| compound | case | functional | remark | reaction energy (each species adsorbed separately) [eV] |
|---|---|---|---|---|
| reaction Ni(dmap)2* + O* → Ni(CH3N(CH2)CH2CH(CH3)O)(dmap)* + OH* on Ni(111) | dmap: 1-dimethylamino-2-propoxide | RPBE//rev-vdW-DF2 | this method puts whole depositions too far uphill | 0.38 |
| dissociation of adsorbed MoOCl3 into adsorbed MoOCl2 and Cl on Mo/N-terminated β-Mo2N(001) | - | rev-vdW-DF2 | this method puts whole depositions too far uphill | 0.20 |